Calculated properties

Crystal, Symmetry, System, Theory, Result
Ni1 O8 V3, No. 1, -, Boltzmann equation in r²SCAN+U, "relative contribution of phonon coherences to the lattice thermal conductivity at 300 K (BTE, r2SCAN+U) 11.89 %; mean relative phonon linewidth at 300 K (BTE, r2SCAN+U) 3.27 %"
Fe1 O3 Tl1, No. 62, (1 2 1) face, r²SCAN+U, ionization potential 6.44 eV
C2 Hf1 Mo1, No. 166, -, r²SCAN, density 10.99 g/cc; decomposition energy (negative if stable) 110 meV/atom; cohesive energy (E_coh) 7.35 eV per atom; density of states at the Fermi level 0.30 per eV per atom
Bi1 Mg1 Pt1, No. 216, -, r²SCAN, elastic shear modulus 31.8 GPa; elastic modulus (E) 85.5 GPa
La1 Mg3 Pd2, No. 191, (11-21) face, r²SCAN, WF 3.33 eV
O8 Sb3 Zn1, No. 71, -, r²SCAN, reflectivity difference ΔR between polarisations at λ = 633 nm 4 points; mean imaginary relative permittivity ε″ due to interband transitions in the 800–2500 nm range 0.5; average 700–1350 nm optical absorption per particle volume for a small spherical nanoparticle in water 29.0 μm² per μm³; average 400–700 nm optical absorption per particle volume for a small spherical nanoparticle in water 3.4 μm² per μm³
Ca2 Pb1 S1 Se3 Sr1, No. 123, (0 0 1) face, r²SCAN, E_surf 0.37 J/m^2
Ga3 H2 Li2 N3, No. 160, temperature: 300, r²SCAN, "κph ∥ c (300 K, BTE, r2SCAN) 1.80 W/(m·K)"
Co1 Ni1 Si4, No. 166, pair: Co Ni, a learned potential, "ML-potential energy change for the most favourable interchange of two atoms (ML-relaxed cells, not DFT-relaxed) -0.05 eV; MLIP energy of the most stable alternative ordering relative to the crystal (smallest cells, or any cell if clearly below the crystal, relaxed with the MLIP but not DFT) -5 meV/atom"
BaSrGaNbO6, F-43m, -, PBE0, calculated energy gap 5.70 eV
Tl2RhIrS4, R-3m, -, r²SCAN+rVV10, elastic shear modulus 30 GPa; elastic modulus (E) 80 GPa
Be1 S3 Si1, No. 111, -, r²SCAN, "calculated smallest direct band-gap energy Eg,dir 3.40 eV"